Computed values

Y2ZnMnO6 [C2/m], Sb substituting for Mn, 1 in 4 by r2SCAN+rVV10 -> substitution energy E_sub 2.75 eV
Ag3AuSe2 [I4132], Pb substituting for Au, 1 in 4 by HSE06 (remark: doubtful: it includes the strain energy of another functional's geometry) -> substitution energy E_sub 1.46 eV
ZrPdTe₄ [P3̄m1], point defect Hf_Zr, sublattice concentration 1/4 by r2SCAN+rVV10 -> average DOS within approximately ±0.4 eV of the Fermi level 0.373 states/eV per atom
Mg₃Cu₈In [Cm], point defect Mn_Cu (site 1 of 4), sublattice concentration 1/24 by HSE06 (remark: doubtful) -> net spin magnetic moment per cell 3.513 μ_B
PtAuAg₂ [P6̄m2], (112̄0) face, 8.4 Å thick film by HSE06 (remark: doubtful: it includes the strain energy of another functional's geometry) -> surface energy γ 1.15 J m-2
Mg₄WTe₃O₁₆ [C2] by HSE06 -> enthalpy of mixing ΔH_mix from the P2/c end members MgWO₄ and MgTeO₄ -2.956 meV/atom
InAlSe2 [I4/mcm] by PBEsol -> theoretical bandgap energy 0.00 eV
LuCuO₃ [R3̄c] by BEEF-vdW -> theoretical bandgap energy 0.00 eV